Calculated properties

| Compound | Symmetry | System | Theory | Result |
|---|---|---|---|---|
| FeCu2Ga4 | I4/mmm | (100) in-plane biaxial strain of -2% | r²SCAN | min. optical phonon freq. at Γ (imag. as negative) 63.72 1/cm |
| NbMo5 | Cmmm | at the lattice parameters of VMo5 | OFR2 | N(E) within ~0.2 eV of E_F 0.511 states/eV per atom |
| CaLa2Te3 | P-3m1 | - | rMS-RPBEl | calculated E_gap 0.00 eV |
| TiW2Pt2Al3 | P4mm | - | r2SCAN-L | formation energy from the elements -0.41 eV atom⁻¹ |
| B2NP | Pmn2_1 | -1.5% axial strain in the [010] direction | GGA-PBEsol | atomic volume 8.5 Å³/atom |
| Ti3Ge | Pm-3n | - | r²SCAN | formation energy from the elements -0.44 eV atom⁻¹ |
| ScGa2N3 | Imm2 | - | AM05 | electron effective mass m* 0.30 m_e |
| Cu3MoAs2 | P-4m2 | - | GGA-PBEsol | incompressibility 145 GPa |
| Li2MnSnSe4 | I-4 | (001) in-plane biaxial strain of +1.5% | BLYP | maximum atom-resolved spin moment 4.202 Bohr magnetons |
| BaAl2O4 | Ama2 | +2% biaxial strain in the (001) plane, other dimensions held | r²SCAN | mean NN distance 1.916 Å; minimum distance from O to its nearest neighbors 1.762 Å; maximum first-shell O–neighbour separation r_max 1.765 Å |
| HfZrSi | P6_3/mmc | - | GGA-PBEsol | product of resistivity and electron mean free path in the ab plane 45.01 10⁻¹⁶ Ω m²; ρ × λ parallel to the c axis 15.49 10⁻¹⁶ Ω m²; Hill-averaged Poisson ratio 0.275; longitudinal sound velocity v_l (polycrystalline) 5.088 km/s; v_t (polycrystal) 2.836 km/s; Debye characteristic temperature from elastic data 358.1 K |
| Mg2CdZnS4 | P-4m2 | - | GGA-PBEsol | electron effective mass m* 0.20 m_e |
| SnSi4Ge2C | Pm | +2% biaxial strain in the (001) plane | AM05 | N(E) within ~0.2 eV of E_F 0.122 states/eV per atom |
| Ta3Mo | P2/m | - | EAM (force field) | atomic volume 17.3 Å³/atom |
| MgZnS2 | P-4m2 | +2% biaxial strain in the (001) plane, other dimensions held | HSE | calculated direct band gap 3.482 eV |
| Zr4AuAlN2 | P-6m2 | - | r2SCAN+SOC | formation energy from the elements -1.22 eV atom⁻¹ |